Formula & Symmetry & System & Theory & Remark & Result \\
\hline
Pd2S3 & Pmmn, No. 59 & 2D sheet, 1L nanosheet & HSE06+D3 & - & computed minimum direct energy gap 1.598 eV \\
Ba3HfTi2O9 & P-3m1 & - & HSE06 & - & computed maximum bandgap in the neighbourhood of the Fermi energy 3.652 eV; computed gap between the highest occupied and lowest unoccupied levels 3.652 eV \\
V3C2 & R-3c & neutral C vacancy, 40-atom cell, V-rich & rVV10 & doubtful: it includes the strain energy of another functional's geometry & energy of formation -0.09 eV \\
MnTe & I-4m2, No. 119 & Bi atom occupying a Te lattice site, 1-in-16 replacement & r2SCAN & doubtful & energy of substitution 2.41 eV \\
OsBiSe & P21/c, No. 14 & - & HSE06 & - & computed minimum direct energy gap 1.446 eV \\
BaMg6Ag2 & P4/mmm, No. 123 & - & r2SCAN & - & density of states within about 0.4 eV of the Fermi energy 0.473 states/eV per atom \\
(110)-oriented ScCoPdAl surface & F-43m, No. 216 & 6.5 Å thick & SevenNet-l3i5 (machine-learned potential) & - & surface energy per unit area 1.29 J m⁻² \\
PtCuAl6 & Pmmm, No. 47 & Zn atom occupying an Al lattice site (site 1 of 3), 1-in-24 replacement & optB88-vdW & - & density of states within about 0.4 eV of the Fermi energy 0.371 states/eV per atom \\
ordered Mg0.2Cd0.8S0.6Se0.4 & R3m, No. 160 & - & PET-MAD-S 1.6 (machine-learned potential) & - & elastic constant C44 14.55 GPa; isotropic Poisson ratio (VRH) 0.364; v_L (polycrystal) 4.069 km s⁻¹; aggregate shear-wave velocity V_S 1.882 km s⁻¹; θ_D from elastic constants 212.7 K \\
Ta2CrB2 & P4/mbm, No. 127 & - & rMS-RPBEl & - & density of states within about 0.4 eV of the Fermi energy 0.277 states/eV per atom \\
VZn5Pt3 & Imm2, No. 44 & - & vdW-DF2 & - & net magnetization 0.22 μB/atom \\
(110)-oriented LaBrI2 surface & P21/m, No. 11 & 11.6 Å thick & r2SCAN+D4 & - & computed minimum direct energy gap 2.605 eV \\
ordered Ba0.5Sr0.5Ge & Pmc21, No. 26 & La atom occupying a Ba lattice site, 1-in-8 replacement & vdW-DF2 & - & density of states within about 0.4 eV of the Fermi energy 0.495 states/eV per atom \\
(100)-oriented orthorhombic perovskite SrNbO3 surface & - & 5.7 Å thick & HISS & - & computed band gap 0.00 eV \\
(100)-oriented SrPd4In6 surface & I-42m, No. 121 & 10.5 Å thick & r2SCAN & - & density of states within about 0.2 eV of the Fermi energy 0.547 states/eV per atom \\
TaFeSi & Pnma & - & r2SCAN & - & density of states within about 0.4 eV of the Fermi energy 0.638 states/eV per atom \\
wolframite-type MgWO4 & P2/c, No. 13 & Bi atom occupying a Mg lattice site, 1-in-4 replacement & AM05 & doubtful: it includes the strain energy of another functional's geometry & energy of substitution 5.38 eV \\
Sc4Ir2Pt & R-3m, No. 166 & neutral vacancy on the Ir sublattice, 28-atom supercell & LDA & - & density of states within about 0.4 eV of the Fermi energy 0.573 states/eV per atom \\
InAlTeS2 & Cm, No. 8 & - & r2SCAN+D3(BJ) & - & volumetric mass density 4.353 g/cm³; ⟨d_NN⟩ 2.390 Å; lattice parameter along the a axis 20.51 Å; lattice parameter b 3.916 Å; c-axis length 6.337 Å; angle between the a and c axes of the conventional cell 90.32 degrees \\
YZrZn & Cmcm, No. 63 & Hf atom occupying a Zr lattice site, 1-in-12 replacement & HSE06 & - & energy of substitution 0.08 eV \\
MgIrAgIn & F-43m & (110) surface, 9.1 Å film & PET-OMAD-S (machine-learned potential) & - & surface energy per unit area 1.06 J m⁻² \\
ordered Mg0.5Zn0.5S & Pna21, No. 33 & I atom occupying a S lattice site (site 2 of 2), 1-in-16 replacement & LDA & doubtful: it includes the strain energy of another functional's geometry & energy of substitution 2.68 eV \\
(110)-oriented TiCoNiGa surface & F-43m, No. 216 & 6.1 Å thick & PBEsol & - & work function Φ 4.51 eV \\
Rh2Cu5 & P-1, No. 2 & Zn atom occupying a Cu lattice site (next to 8 Cu and 4 Rh), 1-in-20 replacement & HSE06 & - & density of states within about 0.4 eV of the Fermi energy 0.497 states/eV per atom \\